Within r2SCAN, NiPd6Pt in P4/mmm is found to have an optical absorption per unit volume of a small spherical particle in water between 400 and 700 nm of 14 μm²/μm³ and an optical absorption per unit volume of a small spherical particle in water between 700 and 1350 nm of 2.7 μm²/μm³.
Ag5VS4Br2 in Amm2 was studied in r2SCAN, where its Br 4p orbital occupancy per atom equals 5.6 and its occupied Br 4p band center relative to the valence band maximum equals -2.51 eV.
Gd5Co2O12 in P1 was studied in HSE06, where its magnitude of the largest Gd magnetic moment within atomic spheres equals 6.88 μ_B, its magnitude of the largest Co magnetic moment within atomic spheres equals 1.71 μ_B and its magnitude of the largest O magnetic moment within atomic spheres equals 0.11 μ_B.
MgZn11Al in C2/m was studied in r2SCAN, where its imaginary part of the interband dielectric function at 0.5 eV equals 165, its imaginary part of the interband dielectric function at 0.75 eV equals 129, its imaginary part of the interband dielectric function at 1 eV equals 88, its imaginary part of the interband dielectric function at 1.25 eV equals 66, its imaginary part of the interband dielectric function at 1.5 eV equals 53 and its imaginary part of the interband dielectric function at 2 eV equals 31.
Na2RuO3 in C2/c was studied in r2SCAN, where its C46 equals -12.5 GPa.
MgVPd6 in P4/mmm was studied in r2SCAN, where its E_f equals -0.40 eV/atom.
NaMo3S3 in P63/m was studied in r2SCAN, where its E_f equals -0.86 eV/atom.
GdScS2I2 in Pmm2 was studied in r2SCAN+rVV10, where its Gd 5d orbital occupancy per atom equals 1.8, its Gd 4f orbital occupancy per atom equals 7.1, its occupied Gd 4f band center relative to the valence band maximum equals -4.09 eV, its Sc 3d orbital occupancy per atom equals 1.6, its S 3p orbital occupancy per atom equals 4.7 and its occupied S 3p band center relative to the valence band maximum equals -2.11 eV.
Within r2SCAN, Ba2CmReO6 in Fm-3m is found to have an average Bader volume per Ba atom of 23.4 Å³, an average Bader volume of Cm of 16.1 Å³, an average Bader volume per Re atom of 10.1 Å³ and an average Bader volume per O atom of 13.5 Å³.
Hf2ZrS in Cmcm was studied in r2SCAN, where its Bader partial charge averaged over Hf sites equals 0.39 e, its Bader partial charge averaged over Zr sites equals 0.91 e and its Bader partial charge averaged over S sites equals -1.70 e.
Within r2SCAN, Rh2GeAs in P21/m is found to have a ρ × λ (worst axis) of 65.0 ×10⁻¹⁶ Ω m².
Within HSE06, PaIrPO in P4/nmm is found to have a calculated electronic band gap of 0.00 eV.
Within r2SCAN, MnNiP in P21/m is found to have a Fermi-level DOS projected onto Mn 3d orbitals (per eV per Mn atom) of 0.43, a Fermi-level DOS projected onto Ni 3d orbitals (per eV per Ni atom) of 0.36 and a Fermi-level DOS projected onto P 3p orbitals (per eV per P atom) of 0.21.
Within r2SCAN+rVV10, Y4AsTeSe2 in P2/m is found to have a DOS(E_F) (with SOC) of 0.39 per eV per atom.
Within r2SCAN, BaCa3Zn4 in P4/mmm is found to have an average volume per atom of 26.8 Å³/atom.
Tl2UGeSe4 in P2/m was studied in r2SCAN+rVV10 shifted to the HSE06 gap, where its zero-frequency electronic refractive index equals 3.08, its ε_∞ equals 9.50, its refractive index at a wavelength of 589 nm equals 3.57, its birefringence Δn at long wavelengths equals 0.072, its refractive-index anisotropy at 589 nm equals 0.346 and its lowest photon energy with direct absorption coefficient α_dir ≥ 1 μm⁻¹ equals 2.05 eV.
Within r2SCAN, Mo15Se19 in R-3c is found to have an imaginary part of the interband dielectric function at 0.5 eV of 26, an imaginary part of the interband dielectric function at 0.75 eV of 16, an imaginary part of the interband dielectric function at 1 eV of 8.1, an imaginary part of the interband dielectric function at 1.25 eV of 5.5, an imaginary part of the interband dielectric function at 1.5 eV of 6.0 and an imaginary part of the interband dielectric function at 2 eV of 8.6.
Within r2SCAN, Sr2Rh2Ga3 in C2/m is found to have a minimum rhodium–gallium bond distance d_min of 2.51 Å and a minimum strontium–rhodium bond distance d_min of 3.03 Å.
TaRu3 in P-6m2 was studied in r2SCAN, where its imaginary part of the interband dielectric function at 3 eV equals 25 and its imaginary part of the interband dielectric function at 5 eV equals 9.7.
BaCaFe4O7 in Cc was studied in r2SCAN+U shifted to the HSE06 gap, where its n (λ = 589 nm, E at 9° to a) equals 2.22, its index of refraction along b at a wavelength of 589 nm equals 2.34 and its n(589 nm) nearly ⊥ ab equals 2.42.
Within r2SCAN, Ca3LaIr in C2/m is found to have an energy width ΔE of the hyperbolic window of 0.00 eV and an interband ε_2 averaged over 800–2500 nm of 30.
Within r2SCAN, Rb3KSb2O5 in Cm is found to have an electron density-of-states effective mass of 2.4 m₀, an effective density of states in the conduction band at room temperature of 9.6e+19 cm^-3, an energy distance from the lowest conduction band to the next of 0.17 eV, a hole eff. mass of 6.6 m₀, a DOS effective mass m*_DOS (holes) of 6.3 m₀ and an effective density of states in the valence band at room temperature of 4e+20 cm^-3.
VNi2Ir2 in C2/m was studied in r2SCAN, where its V 3d orbital occupancy per atom equals 3.9, its occupied V 3d band center relative to the Fermi level equals -2.51 eV, its Ni 3d orbital occupancy per atom equals 8.8, its occupied Ni 3d band center relative to the Fermi level equals -2.12 eV, its Ir 5d orbital occupancy per atom equals 7.9 and its occupied Ir 5d band center relative to the Fermi level equals -3.82 eV.
Within r2SCAN, Sc4Ni2Ir in R-3m is found to have a Sc 3d orbital occupancy per atom of 1.9, an occupied Sc 3d band center relative to the Fermi level of -2.02 eV, a Ni 3d orbital occupancy per atom of 8.9, an occupied Ni 3d band center relative to the Fermi level of -2.08 eV, an Ir 5d orbital occupancy per atom of 8.1 and an occupied Ir 5d band center relative to the Fermi level of -3.08 eV.